Calculations on a (110)-cut slab of Sc₃BC₃ (≈12-Å-thick layer, indices in the ordered crystal's lattice basis) with r²SCAN yield an E_vac − EF of 3.75 eV.
With r²SCAN, we obtain for neutral Al_{Y} in intermetallic YCuZnAl₂ (space group I4mm, No. 107) (pure-element reservoirs, 25-atom supercell) a defect formation energy of 3.42 eV.
Calculations on W₃PN₂ (space group P6̄2c, No. 190) with mBEEF yield an enthalpy of formation of 0.18 eV per atom.
Calculations on intermetallic PdAuAg (space group C2, No. 5) with optB88-vdW yield a calculated E_gap of 0.00 eV.